Calculated properties

hybrid DFT (HSE06) gives Sn substituting for Pb (site 4 of 4) in Pb8S7Se (Cmmm) (6.25% Sn) a theoretical largest eigenvalue gap in the neighborhood of the Fermi level of 0.649 eV and a theoretical ε(lowest unoccupied) − ε(highest occupied) of 0.649 eV.
DFT (r2SCAN) predicts that Ga$_7$As$_5$Sb$_2$ (P1, triclinic) has a theoretical largest eigenvalue gap in the neighborhood of the Fermi level of 0.451 eV and a theoretical ε(lowest unoccupied) − ε(highest occupied) of 0.451 eV.
AM05 predicts that a neutral Au-on-Na antisite in NaAu3ZrTe4 (P-43m) (36-atom cell) has a theoretical largest eigenvalue gap in the neighborhood of the Fermi level of 0.429 eV and a theoretical ε(lowest unoccupied) − ε(highest occupied) of 0.429 eV.
DFT (r2SCAN) predicts that a substitutional carbon impurity at the germanium site (site 6 of 8) in Ge$_4$Si$_3$ (Cm, monoclinic) (1 in 24) has a theoretical largest eigenvalue gap in the neighborhood of the Fermi level of 0.722 eV and a theoretical ε(lowest unoccupied) − ε(highest occupied) of 0.722 eV.